Computed values

Formula & Space group & Case & Theory & Remark & Result \\
\hline
p(2×2)-O on Ru(0001) at a quarter monolayer in hcp hollows & - & band of the C-C stretch of CH bonded to two C and two Ru (mixed with the bend of CH bonded to two C and two Ru; C-C stretch of CH bonded to two C and Ru; one mode per cell) at the reacting site after the step RuCp2 → C10H9Ru* + H* (RuCp2 dissociates at a C-H bond of a ring), in-plane cell area of 1.0 nm² & GGA-PBEsol & not checked against measurements; the product may have lower forms & surface-normal component of the infrared intensity per cell 1.0 km/mol \\
bare TiN (100) substrate & - & C atom (bonded to 2 H and 2 C) of intact adsorbed Si(nPr)(OMe)3, adsorbate coverage of 0.56 per nm² & RPBE ΔSCF on r²SCAN+rVV10 geometries & not checked against measurements; the hole is probably overscreened in this small cell & core-level C 1s binding-energy shift (relative to C bonded to 2 H and 2 C in gaseous Si(nPr)(OMe)3, after adding the adsorbate-free surface's work function) -1.83 eV \\
SiMe3Cl adsorbed on fluorinated wurtzite ZnO(0001), with 5.6 bridging F per nm² & - & intact molecule, surface coverage 0.92 nm^-2 & HSE06-D3//r²SCAN+rVV10 & not checked against measurements; the slab has an unscreened polarization field; at best metastable, as a reacted form is lower in r2SCAN+rVV10; a bond of the surface opens & Ead (negative values indicate attraction to the surface) -1.05 eV \\
cubic CdMg3Te4 & P-43m & substitutional Mo on the Mg site (Mo_Mg), chemically ordered alloy & r²SCAN+rVV10 with HSE06 band edges & such peaks were too low in GaN & peak emission energy Eem for hole capture at charge 0 (if radiative) 1.79 eV \\